Crystal; Case; Method; Remark; Mo 3d5/2 BE (vs. E_F, one-point calibration to experiment) [eV]; ΔBE(Mo 3d5/2) vs. the substrate peak [eV]
half-monolayer (2×1) phase of O in triply coordinated sites on Mo(110); "surface Mo atom (bonded to O and 10 Mo, and to F of the adsorbate; 1.1 Å below the adsorbate-free surface's top heavy atom; one of 2 alike) beside adsorbed atomic F, coverage = 0.89/nm2"; RPBE ΔSCF on r2SCAN+rVV10 geometries; its lab check passed, but had no case like this; 228.09; 0.19